formula  space group  system  functional  magnetic moment [μB per atom]
Ta7Fe6  R-3m  -  v2-sregTM  0.56
MnCaSb$_{2}$  No. 129  -  WC  0.00
U$_{3}$O$_{8}$  No. 65  +2.25% equibiaxial strain in (010)  PBEsol+U  0.18
CuAg$_{2}$F$_{4}$  No. 64  +1% equibiaxial strain in (001)  RS-DDH  0.14